DFT results

According to LDA, HfSi₂GeSe₈ (Cmm2, no. 35) has a volume of 22.1 Å³ per atom.